Simulation summary

We ran r2SCAN+rVV10 on the Sn_{Nb} defect in NbW₃Te₈ (Pm) (site fraction 1/4) and found that its DOS within ~0.4 eV of EF is 0.332 states/eV per atom. We ran vdW-DF-cx on CaZnCu₄ (Cmmm) and found that its V/N is 15.1 A^3/atom. When the (10-10) surface of YAl2N3 (P-3m1) (13.4 Å film) is calculated with SevenNet-l3i5 (machine-learned potential), the surface energy γ is 1.45 J/m2. When the Nb_{Zr} defect (site 2 of 2) in Zr₃SiO₈ (Cmmm) (site fraction 1/6) is calculated with mBJ, the net spin magnetization integrated over the cell is 1 μ_B and the maximum site-projected spin moment is 0.902 μ_B.